DFT results

Compound, Symmetry, Case, Method, Remark, Result
intermetallic BaZnPb2, I4/mmm, +1.5% uniaxial strain along [110], r2SCAN, -, lattice constant a 5.228 angstrom; c-axis lattice parameter 17.70 angstrom; D_calc 8.473 g/cm3; average nearest-neighbor distance 3.307 angstrom; d_min(Ba–first shell) 3.280 angstrom; longest center-to-vertex distance in the Ba coordination polyhedron 3.801 angstrom
GaVO4, Cmmm, -, TASK, -, theoretical energy band gap 1.04 eV
ZnPb3STe3, R3m, -, LDA, -, theoretical Eg^dir 0.900 eV
Pb3S2Te, C2/m, C2/m order, PBEsol, doubtful: the gap is so narrow that the bands may be inverted, me* 0.13 m_e
MgCa2AsN, P4/mmm, -, r2SCAN+SOC, -, E_f -1.16 eV/atom
Ge6STe5, C2/m, -, r2SCAN, doubtful: the gap is so narrow that the bands may be crossed or inverted, theoretical Eg^dir 0.098 eV
Ba3IrO6, C2/m, -, PBEsol, -, net spin moment 0.30 μB/atom
Co4AgRu5, P4/mmm, -1% uniaxial strain along [100], PBEsol, -, theoretical energy band gap 0.00 eV
tantalum chromium germanide Ta3Cr3Ge2, R32, -, PET-OMat-S (machine-learned potential), -, E_f -0.07 eV/atom
Ba3Nb2ZrO9, P-3m1, -, SevenNet-0 (machine-learned potential), -, E_f -2.94 eV/atom
intermetallic IrPtNi3Al5, P4mm, +2.4% biaxial strain in the (001) plane, SevenNet-l3i5 (machine-learned potential), -, energy difference ΔE with respect to the unstrained lattice 3.062 meV/atom; mean in-plane stress (negative in compression) 1.547 GPa
C4H12F4O2Se2Sn2, P-1, -, rVV10, -, lowest zone-centre optic mode frequency (negative when imaginary) 51.65 cm-1